Ca₃MnN₃ (Cmcm, no. 63), neutral missing Mn atom, periodic cell with 56 atoms by r²SCAN (remark: doubtful: the moment doesn't fit the electron count, so bands are partly filled on this k-mesh) => theoretical electronic gap between occupied and empty levels 0.000 eV
MgP4 (P21/c), Sn substituting for P (4-fold site), 1 in 32 by optB86b-vdW => theoretical electronic gap between occupied and empty levels 0.000 eV
ScSbTe (I4/mmm, no. 139), Se-on-Te substitution, 1 of 10 replaced by PBEsol => theoretical electronic gap between occupied and empty levels 0.000 eV
WMo3 (Fm-3m), Fe substituting for Mo (next to 4 Mo and 4 W), 16.7% Fe by HSE06 (remark: doubtful: the moment doesn't fit the electron count, so bands are partly filled on this k-mesh) => theoretical electronic gap between occupied and empty levels 0.000 eV, total magnetization of the cell 2.111 μ_B, largest on-site spin moment 3.049 μ_B
stannite BeCu₂SnS₄, P-on-S substitution, 1 of 16 replaced by SG4 => theoretical electronic gap between occupied and empty levels 0.000 eV
Li₅CuO₄ (C2/m, no. 12), neutral missing Li atom (site 2 of 3), periodic cell with 40 atoms by HSE06 (remark: doubtful: the k-points may have missed a band edge, or a crossing of bands) => theoretical electronic gap between occupied and empty levels 0.135 eV
Na₂RaAs₂ (I4/mmm, no. 139), Si-on-As substitution, 1 of 18 replaced by TM => theoretical electronic gap between occupied and empty levels 0.000 eV
MgMoN₂ (P6₃/mmc, no. 194), Se-on-N substitution, 1 of 16 replaced by rev-vdW-DF2 => theoretical electronic gap between occupied and empty levels 0.000 eV